Computed values

HSE06 run on bixbyite Y2O3, fluorine dopant on an oxygen site complexed with a nitrogen dopant on an oxygen site, lowest-energy configuration for each charge state (remark: the pair may not be bound; an unsure charge correction; not checked against measurements) finished: linear pressure coefficient of ε(+3/+1) − E_VBM = -12 meV/GPa, pressure coefficient of E_C − ε(+3/+1) = 41 meV/GPa